DFT results

1. the aqueous cleavage of the Si-O bond of SiF3-OSi(NH2)3 (a cluster model of silicon oxynitride) by HF, 3 further explicit waters, etchant at 1 mol/L, associative path: LC-ωPBE-D3(BJ)/SMD//B3LYP-D4 (remark: this method missed its lab check; no saddle was found, so a constrained structure stands in for it; in ωB97M-V/SMD it lies below a neighboring minimum, so is no barrier from that side) ΔG‡(TS1) vs. separated reactants (Si–O formation, 25 °C) 5.8 kJ mol⁻¹